Calculated properties

According to r2SCAN+rVV10, amorphous La41Hf36Ti23 oxide (remark: a learned potential made the glass) has a mass density of 6.833 g/cm^3, an elastic modulus (E) of 108.509 GPa, a mean number of nearest neighbours around a cation of 6.428, an average bond length of 2.260 Å and a formation energy E_f of -3.685 eV/atom.